Simulation summary

c-BN, H at an interstitial site (H_i), zero net charge, N↑ − N↓ = 1 / HSE06 (partly with r2SCAN force constants) + T-matrix and Boltzmann transport (remark: the same calculation in r2SCAN missed its lab check; leaves out scattering by the defect's spin or reorientation; from a small supercell, whose images affect the defect strongly) / lattice thermal conductivity (LTC) with 1 × 10^17 defects/cm^3 at T = 300 K: 904 W m⁻¹ K⁻¹ / phononic thermal conductivity at 300 K with 1 × 10¹⁸ defects per cubic centimeter: 896 W m⁻¹ K⁻¹ / κL at 300 K with 1 × 10¹⁹ defects/cm³: 831 W m⁻¹ K⁻¹ / kph (300 K, defect conc. 1e20 cm⁻³): 573 W m⁻¹ K⁻¹ / kL (300 K, defect conc. 1e21 cm⁻³): 273 W m⁻¹ K⁻¹
wurtzite ZnO (P63mc), Bi on Zn's site, charge +1, no free-carrier scattering, 1e20 defects/cm³, averaged over directions / PBEsol (partly with r2SCAN force constants) + T-matrix and Boltzmann transport (remark: the same calculation in r2SCAN missed its lab check on dopants that give free carriers) / κL (300 K, defect mass perturbation only): 28.7 W m⁻¹ K⁻¹
β-Ga2O3, Fe-for-Ga substitution (Fe_Ga), octahedral Ga site, charge +2, 3 unpaired electrons, no free-carrier scattering, 1e20 defects/cm³, averaged over directions / PBEsol (partly with r2SCAN force constants) + T-matrix and Boltzmann transport (remark: the same calculation in r2SCAN missed its lab check on dopants that give free carriers; leaves out scattering by the defect's spin or reorientation; the change in the bonds probably reaches beyond the atoms calculated; sensitive to a small gap between the defect's levels) / κL (300 K, defect mass perturbation only): 16.9 W m⁻¹ K⁻¹
3C-SiC (F-43m), Mn on C's site, charge +2, 3 unpaired electrons, Mn relaxed off the site, like an interstitial beside a vacancy, no free-carrier scattering / PBEsol (partly with r2SCAN force constants) + T-matrix and Boltzmann transport (remark: the same calculation in r2SCAN missed its lab check on dopants that give free carriers; the defect's scattering is probably a little low; leaves out scattering by the defect's spin or reorientation; may not be converged in the phonon mesh; rough, as it's largely extrapolated to long waves; from a small supercell, whose images affect the defect strongly) / kL (300 K, defect conc. 1e21 cm⁻³): 55.5 W m⁻¹ K⁻¹
zinc-blende BP, C-for-P substitution (C_P), [defect] = 1×10²⁰ cm⁻³, q = -1, ignoring scattering from mobile carriers / r2SCAN + T-matrix and Boltzmann transport (remark: this method missed its lab check on dopants that give free carriers) / κL (300 K, defect mass perturbation only): 369 W m⁻¹ K⁻¹ / phonon thermal conductivity at 300 K with defect-induced force-constant changes but no mass difference: 424 W m⁻¹ K⁻¹
wurtzite AlN (P63mc), P on Al's site, charge +2, no free-carrier scattering, 1e20 defects/cm³ / PBEsol (partly with r2SCAN force constants) + T-matrix and Boltzmann transport (remark: the same calculation in r2SCAN missed its lab check on dopants that give free carriers; the defect's scattering is probably a little low) / κL (⊥ c, 300 K): 243 W m⁻¹ K⁻¹ / lattice thermal conductivity along the c axis at 300 K: 217 W m⁻¹ K⁻¹
monoclinic ZrO2 (P21/c), Al-for-Zr substitution (Al_Zr), q = -1, defect density 1×10²⁰ cm⁻³, without phonon-carrier scattering, orientational average / r2SCAN + T-matrix and Boltzmann transport (remark: this method missed its lab check on dopants that give free carriers; the host's anharmonic force constants fit less well than usual) / κL (300 K, defect mass perturbation only): 10.4 W m⁻¹ K⁻¹
ZnInGaO4 (R3m), Au-for-In substitution (Au_In), ordered host, defect charge +2, carrier scattering of phonons omitted, direction-averaged / PBEsol (partly with r2SCAN force constants) + T-matrix and Boltzmann transport (remark: the same calculation in r2SCAN missed its lab check on dopants that give free carriers; the defect's scattering is probably a little low; the change in the bonds probably reaches beyond the atoms calculated; the real, disordered material conducts heat much less well) / lattice thermal conductivity (LTC) with 1 × 10^17 defects/cm^3 at T = 300 K: 23.2 W m⁻¹ K⁻¹ / phononic thermal conductivity at 300 K with 1 × 10¹⁸ defects per cubic centimeter: 23.2 W m⁻¹ K⁻¹ / κL at 300 K with 1 × 10¹⁹ defects/cm³: 22.7 W m⁻¹ K⁻¹ / kph (300 K, defect conc. 1e20 cm⁻³): 19.6 W m⁻¹ K⁻¹ / kL (300 K, defect conc. 1e21 cm⁻³): 11.6 W m⁻¹ K⁻¹
zinc-blende InP (F-43m), Se on P's site, charge +1, no free-carrier scattering, 1e20 defects/cm³ / r2SCAN + T-matrix and Boltzmann transport (remark: this method missed its lab check on dopants that give free carriers; the defect's scattering is probably a little low) / phonon thermal conductivity at 300 K with defect-induced force-constant changes but no mass difference: 41.4 W m⁻¹ K⁻¹
wurtzite BeO, P-for-O substitution (P_O), charge q = 0, spin moment 1 μB, n_def = 1×10²⁰ cm⁻³, orientationally averaged / r2SCAN + T-matrix and Boltzmann transport (remark: this method missed its lab check; leaves out scattering by the defect's spin or reorientation; the change in the bonds probably reaches beyond the atoms calculated) / κL (300 K, defect mass perturbation only): 257 W m⁻¹ K⁻¹ / phonon thermal conductivity at 300 K with defect-induced force-constant changes but no mass difference: 137 W m⁻¹ K⁻¹
diamond cubic Si (Fd-3m), Ni at an interstitial site (Ni_i), uncharged defects, concentration 1×10^20 cm^-3 / r2SCAN + T-matrix and Boltzmann transport (remark: this method missed its lab check; rough, as an atom is too loosely held to be harmonic) / lattice thermal conductivity at 300 K with defect scattering from force-constant changes only (defect mass neglected): 122 W m⁻¹ K⁻¹
C (Fd-3m), W at an interstitial site (W_i), neutral charge state / PBEsol (partly with r2SCAN force constants) + T-matrix and Boltzmann transport (remark: the same calculation in r2SCAN missed its lab check; from a small supercell, whose images affect the defect strongly) / lattice thermal conductivity (LTC) with 1 × 10^17 defects/cm^3 at T = 300 K: 2270 W m⁻¹ K⁻¹ / phononic thermal conductivity at 300 K with 1 × 10¹⁸ defects per cubic centimeter: 2030 W m⁻¹ K⁻¹ / κL at 300 K with 1 × 10¹⁹ defects/cm³: 1230 W m⁻¹ K⁻¹ / kph (300 K, defect conc. 1e20 cm⁻³): 341 W m⁻¹ K⁻¹
zinc-blende GaP (F-43m), H on P's site, charge +2, H relaxed off the site, no free-carrier scattering, 1e20 defects/cm³ / r2SCAN + T-matrix and Boltzmann transport (remark: this method missed its lab check on dopants that give free carriers; rough, as an atom is too loosely held to be harmonic) / κL (300 K, defect mass perturbation only): 91.2 W m⁻¹ K⁻¹
monoclinic HfO2, Ta-for-Hf substitution (Ta_Hf), q = +1, defect density 1×10²⁰ cm⁻³, without phonon-carrier scattering, orientational average / r2SCAN + T-matrix and Boltzmann transport (remark: this method missed its lab check on dopants that give free carriers; the change in the bonds probably reaches beyond the atoms calculated; the host's anharmonic force constants fit less well than usual) / κL (300 K, defect mass perturbation only): 13.0 W m⁻¹ K⁻¹
zinc-blende GeSi (F-43m), Ta on Si's site, ordered model, charge +1, Ta relaxed off the site, like an interstitial beside a vacancy, no free-carrier scattering / HSE06 (partly with r2SCAN force constants) + T-matrix and Boltzmann transport (remark: the same calculation in r2SCAN missed its lab check on dopants that give free carriers; from a small supercell, whose images affect the defect strongly; the real, disordered material conducts heat much less well) / lattice thermal conductivity (LTC) with 1 × 10^17 defects/cm^3 at T = 300 K: 131 W m⁻¹ K⁻¹ / phononic thermal conductivity at 300 K with 1 × 10¹⁸ defects per cubic centimeter: 119 W m⁻¹ K⁻¹ / κL at 300 K with 1 × 10¹⁹ defects/cm³: 75.9 W m⁻¹ K⁻¹ / kph (300 K, defect conc. 1e20 cm⁻³): 29.5 W m⁻¹ K⁻¹
beta-Si3N4, Al at an interstitial site (Al_i), direction-averaged, defect charge +3, carrier-phonon scattering not included / HSE06 (partly with r2SCAN force constants) + T-matrix and Boltzmann transport (remark: the same calculation in r2SCAN missed its lab check on dopants that give free carriers; the defect's scattering is probably a little low; this method makes the pure crystal's conductivity far too high) / lattice thermal conductivity (LTC) with 1 × 10^17 defects/cm^3 at T = 300 K: 204 W m⁻¹ K⁻¹ / phononic thermal conductivity at 300 K with 1 × 10¹⁸ defects per cubic centimeter: 201 W m⁻¹ K⁻¹ / κL at 300 K with 1 × 10¹⁹ defects/cm³: 182 W m⁻¹ K⁻¹ / kph (300 K, defect conc. 1e20 cm⁻³): 114 W m⁻¹ K⁻¹ / kL (300 K, defect conc. 1e21 cm⁻³): 46.6 W m⁻¹ K⁻¹
α-Al2O3, Ru-for-Al substitution (Ru_Al), q = -1, defect density 1×10²⁰ cm⁻³, without phonon-carrier scattering, orientational average / PBEsol (partly with r2SCAN force constants) + T-matrix and Boltzmann transport (remark: the same calculation in r2SCAN missed its lab check on dopants that give free carriers; the defect's scattering is probably a little low) / LTC at 300 K with a 20 nm boundary MFP: 10.5 W m⁻¹ K⁻¹ / LTC at 300 K with a 100 nm boundary MFP: 16.0 W m⁻¹ K⁻¹ / LTC at 300 K with a 1000 nm boundary MFP: 22.9 W m⁻¹ K⁻¹
zinc-blende GaSb (F-43m), Al on Ga's site, neutral, 1e20 defects/cm³ / HSE06 (partly with r2SCAN force constants) + T-matrix and Boltzmann transport (remark: the same calculation in r2SCAN missed its lab check) / LTC at 300 K with a 20 nm boundary MFP: 4.60 W m⁻¹ K⁻¹ / LTC at 300 K with a 100 nm boundary MFP: 10.8 W m⁻¹ K⁻¹ / LTC at 300 K with a 1000 nm boundary MFP: 23.0 W m⁻¹ K⁻¹
rock-salt MgO, Ni at an interstitial site (Ni_i), uncharged defects, concentration 1×10^20 cm^-3 / PBEsol (partly with r2SCAN force constants) + T-matrix and Boltzmann transport (remark: the same calculation in r2SCAN missed its lab check; rough, as an atom is too loosely held to be harmonic) / lattice thermal conductivity at 300 K with defect scattering from force-constant changes only (defect mass neglected): 31.5 W m⁻¹ K⁻¹
cubic ZnSe, Mg-for-Zn substitution (Mg_Zn), neutral charge state / PBEsol (partly with r2SCAN force constants) + T-matrix and Boltzmann transport (remark: the same calculation in r2SCAN missed its lab check) / lattice thermal conductivity (LTC) with 1 × 10^17 defects/cm^3 at T = 300 K: 18.2 W m⁻¹ K⁻¹ / phononic thermal conductivity at 300 K with 1 × 10¹⁸ defects per cubic centimeter: 18.1 W m⁻¹ K⁻¹ / κL at 300 K with 1 × 10¹⁹ defects/cm³: 18.0 W m⁻¹ K⁻¹ / kph (300 K, defect conc. 1e20 cm⁻³): 16.6 W m⁻¹ K⁻¹ / kL (300 K, defect conc. 1e21 cm⁻³): 11.2 W m⁻¹ K⁻¹
zinc-blende BAs, Cl-for-As substitution (Cl_As), neutral defect with 2 unpaired electrons / r2SCAN + T-matrix and Boltzmann transport (remark: this method missed its lab check; leaves out scattering by the defect's spin or reorientation) / lattice thermal conductivity (LTC) with 1 × 10^17 defects/cm^3 at T = 300 K: 1420 W m⁻¹ K⁻¹ / phononic thermal conductivity at 300 K with 1 × 10¹⁸ defects per cubic centimeter: 1190 W m⁻¹ K⁻¹ / κL at 300 K with 1 × 10¹⁹ defects/cm³: 512 W m⁻¹ K⁻¹ / kph (300 K, defect conc. 1e20 cm⁻³): 133 W m⁻¹ K⁻¹ / kL (300 K, defect conc. 1e21 cm⁻³): 43.6 W m⁻¹ K⁻¹
zinc-blende InAs (F-43m), As vacancy, [defect] = 1×10²⁰ cm⁻³, q = +3, ignoring scattering from mobile carriers / r2SCAN + T-matrix and Boltzmann transport (remark: this method missed its lab check on dopants that give free carriers; the defect's scattering is probably a little low; the host's gap nearly or wholly closes in this functional; a lower structure may have been missed; this charge state may not be the stable one) / LTC at 300 K with a 20 nm boundary MFP: 2.15 W m⁻¹ K⁻¹ / LTC at 300 K with a 100 nm boundary MFP: 3.48 W m⁻¹ K⁻¹ / LTC at 300 K with a 1000 nm boundary MFP: 5.27 W m⁻¹ K⁻¹
rutile SnO2 (P42/mnm), F-for-O substitution (F_O), q = +1, defect density 1×10²⁰ cm⁻³, without phonon-carrier scattering, orientational average / PBEsol (partly with r2SCAN force constants) + T-matrix and Boltzmann transport (remark: the same calculation in r2SCAN missed its lab check on dopants that give free carriers; the defect's scattering is probably a little low) / LTC at 300 K with a 20 nm boundary MFP: 10.3 W m⁻¹ K⁻¹ / LTC at 300 K with a 100 nm boundary MFP: 18.9 W m⁻¹ K⁻¹ / LTC at 300 K with a 1000 nm boundary MFP: 28.9 W m⁻¹ K⁻¹
AlSb (F-43m), In on Al's site, neutral, 1e20 defects/cm³ / PBEsol (partly with r2SCAN force constants) + T-matrix and Boltzmann transport (remark: the same calculation in r2SCAN missed its lab check) / LTC at 300 K with a 20 nm boundary MFP: 4.18 W m⁻¹ K⁻¹ / LTC at 300 K with a 100 nm boundary MFP: 8.55 W m⁻¹ K⁻¹ / LTC at 300 K with a 1000 nm boundary MFP: 15.4 W m⁻¹ K⁻¹
zinc-blende AlP (F-43m), F-for-P substitution (F_P), q = +2, F relaxed off-site, no electron–phonon scattering, defect density 1e20 cm⁻³ / r2SCAN + T-matrix and Boltzmann transport (remark: this method missed its lab check on dopants that give free carriers) / κL (300 K, defect mass perturbation only): 97.8 W m⁻¹ K⁻¹
zinc-blende AlAs (F-43m), F-for-As substitution (F_As), q = 0, F displaced into an interstitial–vacancy-like geometry, n_def = 1 × 10²⁰ cm⁻³ / r2SCAN + T-matrix and Boltzmann transport (remark: this method missed its lab check) / κL (300 K, defect mass perturbation only): 60.9 W m⁻¹ K⁻¹ / phonon thermal conductivity at 300 K with defect-induced force-constant changes but no mass difference: 27.5 W m⁻¹ K⁻¹
zinc-blende GaAs, P-for-Ga substitution (P_Ga), uncharged defects, concentration 1×10^20 cm^-3 / HSE06 (partly with r2SCAN force constants) + T-matrix and Boltzmann transport (remark: the same calculation in r2SCAN missed its lab check; from a small supercell, whose images affect the defect strongly; the force constants are rough) / κL (300 K, defect mass perturbation only): 41.1 W m⁻¹ K⁻¹ / phonon thermal conductivity at 300 K with defect-induced force-constant changes but no mass difference: 16.9 W m⁻¹ K⁻¹
wurtzite GaN (P63mc), Cr-for-Ga substitution (Cr_Ga), charge state +1, 2 unpaired electrons, free-carrier scattering neglected, defect concentration 1 × 10²⁰ cm⁻³ / HSE06 (partly with r2SCAN force constants) + T-matrix and Boltzmann transport (remark: the same calculation in r2SCAN missed its lab check on dopants that give free carriers; the defect's scattering is probably a little low; leaves out scattering by the defect's spin or reorientation; the change in the bonds probably reaches beyond the atoms calculated; from a small supercell, whose images affect the defect strongly) / κL (⊥ c, 300 K): 194 W m⁻¹ K⁻¹ / lattice thermal conductivity along the c axis at 300 K: 185 W m⁻¹ K⁻¹
c-In2O3, B-for-In substitution (B_In), neutral B_In, C2 host site, B relaxed into an interstitial-vacancy-like configuration / PBEsol (partly with r2SCAN force constants) + T-matrix and Boltzmann transport (remark: the same calculation in r2SCAN missed its lab check) / lattice thermal conductivity (LTC) with 1 × 10^17 defects/cm^3 at T = 300 K: 12.8 W m⁻¹ K⁻¹ / phononic thermal conductivity at 300 K with 1 × 10¹⁸ defects per cubic centimeter: 12.7 W m⁻¹ K⁻¹ / κL at 300 K with 1 × 10¹⁹ defects/cm³: 12.0 W m⁻¹ K⁻¹ / kph (300 K, defect conc. 1e20 cm⁻³): 8.70 W m⁻¹ K⁻¹
rutile GeO2 (P42/mnm), N-for-O substitution (N_O), direction-averaged, defect charge -1, carrier-phonon scattering not included / HSE06 (partly with r2SCAN force constants) + T-matrix and Boltzmann transport (remark: the same calculation in r2SCAN missed its lab check on dopants that give free carriers; the defect's scattering is probably a little low) / lattice thermal conductivity (LTC) with 1 × 10^17 defects/cm^3 at T = 300 K: 52.5 W m⁻¹ K⁻¹ / phononic thermal conductivity at 300 K with 1 × 10¹⁸ defects per cubic centimeter: 52.4 W m⁻¹ K⁻¹ / κL at 300 K with 1 × 10¹⁹ defects/cm³: 52.2 W m⁻¹ K⁻¹ / kph (300 K, defect conc. 1e20 cm⁻³): 50.3 W m⁻¹ K⁻¹ / kL (300 K, defect conc. 1e21 cm⁻³): 39.7 W m⁻¹ K⁻¹